Calculated properties

- (010)-oriented LaCrS3 surface in No. 62, 3.8 Å slab: PET-OMat-S (machine-learned potential) specific surface energy 0.4 J/m2
- (10-10)-oriented TaNi3 surface in No. 194, 8.8 Å slab: EAM (force field) (remark: doubtful: the cell's symmetry or starting geometry may have kept it from a lower structure) specific surface energy 2.5 J/m2